Calculated properties

compound & case & functional & remark & result \\
\hline
amorphous SiO$_{2}$ with 4.1×10¹⁴ OH/cm² & bis(cyclopentadienyl)nickel adsorbed on a full inhibitor layer of (dimethylamino)trimethylsilane (bound by SiMe3(NMe2) + H* → SiC3H9* + C2H7N; 2.8 per nm²), less one molecule per cell,, 1.45 nm² cell, gas at 10 Pa & transition-state theory on r2SCAN+rVV10 & not checked against measurements; one patch of a glass that a learned potential made; the slab has a lower form; with estimated vibrations & common logarithm of the fraction of sites occupied by the intact molecule at equilibrium at 250 °C, disregarding reactions -6.5 \\
bare Ru(0001) slab & reaction C2H5S2* → C2H4 + HS* + S* at a full inhibitor layer of 1,2-ethanedithiol (bound by ethanedithiol → C2H5S2* + ½ H2; 3.2 per nm²), 1.57 nm² cell & rev-vdW-DF2//r2SCAN+rVV10 & r2SCAN+rVV10 missed its lab check on layers' densities and losses & E$_{a}$ 0.16 eV \\
bare NiSi(010), in the setting Pnma, whose b is the shortest axis & reaction Hf(NMe2)4 → C8H23HfN4* + H* (by C-H scission; Hf(NMe2)4 = tetrakis(dimethylamido)hafnium) at a full inhibitor layer of butanethiol (bound by BuSH → C4H9S* + H*; 4.4 per nm²), 1.13 nm² cell, gas at 10 Pa & transition-state theory on r2SCAN+rVV10 & not checked against measurements; crowded by its periodic images; the slab has a lower form; with estimated vibrations & E$_{a}$(from adsorbed state, 250 °C) in the Arrhenius rate law 2.58 eV; log10 of the first-order pre-exponential factor for reaction of the adsorbed species in s⁻¹ at 250 °C 7.0; log k (base 10, k in s⁻¹) for the surface reaction from the adsorbed state at 250 °C -17.8 \\
amorphous HfO$_{2}$ with 6.7×10¹⁴ OH/cm² & MoO2Cl2 adsorbed on a full inhibitor layer of 3-hexyne (bound by hexyne + H* → C6H11*; 2.5 per nm²), less one molecule per cell,, 1.19 nm² cell & HSE06-D3(BJ)//r2SCAN+rVV10 & not checked against measurements; includes a rearrangement of the surface; one patch of a glass that a learned potential made & energy change on adsorption of the intact molecule (negative if bound) -1.03 eV \\
wurtzite CoO(0001) with 5.7 bridging OH per nm² (a model of cobalt's native oxide) & reaction [C2H5O]* + Hf(NMe2)4 → NMe2* + [C2H5O]Hf(NMe2)3 (Hf(NMe2)4 = tetrakis(dimethylamido)hafnium) at a full inhibitor layer of ethanol (bound by EtOH + OH* → C2H5O* + H2O; 5.7 per nm²), less one molecule per cell,, 1.40 nm² cell, gas at 10 Pa & transition-state theory on HSE06-D3(BJ)//r2SCAN+rVV10 & not checked against measurements; from a constrained structure, not a true saddle; in the adsorbed product the ligand only bridges to the surface; other bonds change too; with estimated vibrations & log10 of the net rate per site in s⁻¹ at 150 °C, ignoring competing reactions -11.5; log10 of the net rate per site in s⁻¹ at 250 °C, ignoring competing reactions -10.3; log10 of the net rate per site in s⁻¹ at 350 °C, ignoring competing reactions -9.5 \\
hydroxylated monoclinic ZrO2(-111), with 4.5 bridging OH per nm², carrying the product of O-H* + Mo(MeCp)(CO)2(NO) → O-Mo(CO)2(NO)* + MeCpH & H2 adsorbed, 1.33 nm² cell, gas at 10 Pa & transition-state theory on ωB97M-V//r2SCAN+rVV10 & not checked against measurements; the reference surface relaxed to a lower form & common logarithm of the fraction of sites occupied by the intact molecule at equilibrium at 250 °C, disregarding reactions -6.9 \\
bare W(110) slab & reaction Mo(CO)6 → Mo(CO)5* + CO* at a full inhibitor layer of trimethoxy(phenyl)silane (bound by SiPh(OMe)3 → SiC9H13O3* + ½ H2; 1.3 per nm²), less one molecule per cell,, 1.48 nm² cell & rev-vdW-DF2//r2SCAN+rVV10 & not checked against measurements & E(adsorbed products) − E(separated reactants) -4.90 eV \\
pristine TiN(100) & reaction TiI4 → TiI3* + I* at a full inhibitor layer of butanethiol (bound by BuSH → C4H9S* + ½ H2; 5.6 per nm²), 1.78 nm² cell & r2SCAN+rVV10 & not checked against measurements; from a constrained structure, not a true saddle; its electronic state is in doubt; the inhibitors move aside, over an unknown barrier; the reference layer relaxed to a lower form & ΔE‡ relative to the separated reactants 2.92 eV; activation energy from the adsorbed state 3.38 eV; shift of the transition-state energy by the inhibitor, inhibited less uninhibited surface, each at its best site 6.66 eV \\
bare Cu(111) & bis(N,N'-diisopropylacetamidinato)cobalt adsorbed, 1.48 nm² cell, gas at 10 Pa & transition-state theory on r2SCAN+rVV10 & a lower, reacted state exists; the adsorbed molecule has a nearly broken bond & common logarithm of the fraction of sites occupied by the intact molecule at equilibrium at 250 °C, disregarding reactions -0.2 \\
Si$_{0.5}$Ge$_{0.5}$(100) with OH on the Si end and H on the Ge end of each dimer, placed on alternate sides of the row & reaction O-[C3H9Si]* + Hf(NMe2)4 → O-Hf(NMe2)3* + [C3H9Si]NMe2 (Hf(NMe2)4 = tetrakis(dimethylamido)hafnium) at a full inhibitor layer of (dimethylamino)trimethylsilane (bound by SiMe3(NMe2) + H* → SiC3H9* + C2H7N; 3.3 per nm²), less one molecule per cell,, 1.22 nm² cell & r2SCAN+rVV10 & not checked against measurements; from a constrained structure, not a true saddle; one random arrangement of the alloy & ΔE‡ relative to the separated reactants 1.52 eV; activation energy from the adsorbed state 2.31 eV \\
amorphous WO$_{3}$, OH coverage 4.1 nm⁻² (native WOx model) & reaction C4H10O3P* + H2 → BuPO3H2 + H* at a full inhibitor layer of butylphosphonic acid (bound by BuPO3H2 + OH* → PC4H10O3* + H2O; 1.4 per nm²), 1.46 nm² cell & optB88-vdW//r2SCAN+rVV10 & r2SCAN+rVV10 missed its lab check on layers' densities and losses; one patch of a glass that a learned potential made; other bonds change too & reaction energy including product desorption, relative to the separated reactants 2.65 eV; energy of desorption of the volatile product 1.29 eV \\
amorphous MoO$_{3}$ with 4.1 × 10¹⁴ OH/cm² (model of Mo native oxide) & reaction O-H* + HfCl4 → O-HfCl3* + HCl at a full inhibitor layer of ethanol (bound by EtOH + OH* → C2H5O* + H2O; 3.4 per nm²), 1.46 nm² cell & HSE06-D3(BJ)//r2SCAN+rVV10 & not checked against measurements; from a constrained structure, not a true saddle; one patch of a glass that a learned potential made & ΔE‡ relative to the separated reactants -0.42 eV; activation energy from the adsorbed state 1.24 eV; shift of the transition-state energy by the inhibitor, inhibited less uninhibited surface, each at its best site 0.09 eV \\